Computed values

bare amorphous HfO2, reaction [C6H7N]* + HfCl4 → [C6H7N]·HfCl4* at a full inhibitor layer of aniline (bound by aniline → C6H6N* + H*; 1.7 per nm²), 1.19 nm² cell, gas at 10 Pa by transition-state theory on HSE06-D3(BJ)//r²SCAN+rVV10 (remark: not checked against measurements; an unconfirmed saddle; one patch of a glass that a learned potential made; with estimated vibrations) -> Arrhenius activation energy of the reaction from the adsorbed state (250 °C) 1.52 eV, log10 of the rate constant of the reaction from the adsorbed state in s⁻¹ (250 °C) -1.6, log10 of the reverse rate constant in s⁻¹ (250 °C) 6.2, log10 of the forward rate per site in s⁻¹, ignoring the reverse reaction (250 °C) -1.6
clean Cu(100) surface, reaction Ru(EtCp)2 → C14H17Ru* + H* (by C-H scission; Ru(EtCp)2 = bis(ethylcyclopentadienyl)ruthenium) at a full inhibitor layer of aniline (bound by aniline → C6H6N* + ½ H2; 3.9 per nm²), A = 1.01 nm², P = 10 Pa by transition-state theory on rev-vdW-DF2//r²SCAN+rVV10 (remark: not checked against measurements; crowded by its periodic images; with estimated vibrations) -> Arrhenius activation energy of the reaction from the adsorbed state (250 °C) 2.75 eV, log10 of the rate constant of the reaction from the adsorbed state in s⁻¹ (250 °C) -12.8
rutile SnO2(110) bearing 4.7 on-top (terminal) OH and 4.7 bridging OH per square nanometre, reaction O-H* + RuO4 → O-RuO3(OH)*, A = 1.29 nm², P = 10 Pa by transition-state theory on ωB97M-V//r²SCAN+rVV10 (remark: r2SCAN+rVV10 missed its lab check on sticking probabilities; its electronic state is in doubt; sensitive to the slab's thickness) -> Arrhenius activation energy of the reaction from the adsorbed state (250 °C) 1.16 eV, log10 of the rate constant of the reaction from the adsorbed state in s⁻¹ (250 °C) -0.2, log10 of the forward rate per site in s⁻¹, ignoring the reverse reaction (250 °C) -8.1
clean TiN (100) facet, reaction [C4H9S]* + Y(MeCp)3 → MeCp* + [C4H9S]Y(MeCp)2 (Y(MeCp)3 = tris(methylcyclopentadienyl)yttrium) at a full inhibitor layer of butanethiol (bound by BuSH → C4H9S* + ½ H2; 5.6 per nm²), less one molecule per cell,, A = 1.78 nm², P = 10 Pa by transition-state theory on r²SCAN+rVV10 (remark: not checked against measurements; from a constrained structure, not a true saddle; its electronic state is in doubt; the reference layer relaxed to a lower form; with estimated vibrations) -> Arrhenius activation energy of the reaction from the adsorbed state (250 °C) 4.29 eV, log10 of the prefactor of the reaction from the adsorbed state in s⁻¹ (250 °C) 12.0, log10 of the rate constant of the reaction from the adsorbed state in s⁻¹ (250 °C) -29.4